Computed values

BSE on r²SCAN run on tetragonal LiBH4 (lithium borohydride) (#136) finished: linear dichroism of the Li K edge = 8 Mb, depth of the Li K edge's first peak under the conduction band by the Bethe-Salpeter equation = 1.8 eV
BSE on r²SCAN run on LiHF2 (R-3m) finished: linear dichroism of the Li K edge = 8.45 Mb, depth of the Li K edge's first peak under the conduction band by the Bethe-Salpeter equation = 1.1 eV